formula; system; theory; remark; quadrupole coupling C_Q of ⁷¹Ga [MHz]; field-gradient asymmetry η
amorphous gallium-zinc oxide (5:1 Ga:Zn); "Ga atom (with a share of the trapped electrons; neighbours O at 1.89, 1.95, 2.01 and 2.06 Å; nearest metal Ga at 2.48 Å; 1.63 Å from the defect) at an O vacancy with one H 2.9 Å away (charge -1; as H on metal; the missing O was bonded to 3 Ga; the metals nearest to the vacant site are Ga at 1.6 Å, Ga at 1.6 Å, Ga at 2.1 Å, Ga at 3.4 Å and Ga at 3.4 Å)"; HSE06 on r2SCAN geometries; "such values missed their lab check; a learned potential made the glass; metals trap two of the electrons"; 20.5; 0.75